First-principles data

r2SCAN meta-GGA run on Y2RuAuAl4 in Amm2 finished: bulk modulus B = 94 GPa
r2SCAN meta-GGA run on Ag2P2O7 in C2/c finished: bulk modulus B = 42 GPa
r2SCAN meta-GGA run on DyGa3 in R-3m finished: bulk modulus B = 78 GPa
r²SCAN+U run on FeTi4(PO4)6 in P-1 finished: bulk modulus B = 117 GPa
r2SCAN meta-GGA run on TiCr3Ga2C2 in P3m1 finished: bulk modulus B = 137 GPa
r2SCAN meta-GGA run on AgGa7 in Fm-3m finished: bulk modulus B = 65 GPa
r2SCAN meta-GGA run on Ti4IrAg in P4/mmm finished: bulk modulus B = 148 GPa
r²SCAN+rVV10 run on C12H14CoN4O5Se2 in P-1 finished: bulk modulus B = 20 GPa
r2SCAN meta-GGA run on Ba2NiSn3 in Fmmm finished: bulk modulus B = 43 GPa
r²SCAN+rVV10 run on P in P-3m1 finished: bulk modulus B = 34 GPa; vs lab value: P (black, Cmce): bulk modulus 30.4 GPa (298 K, isothermal)
r2SCAN meta-GGA run on Ti6ZnSb in Pm-3 finished: bulk modulus B = 113 GPa
r2SCAN meta-GGA run on V4AuZnC2 in P-6m2 finished: bulk modulus B = 187 GPa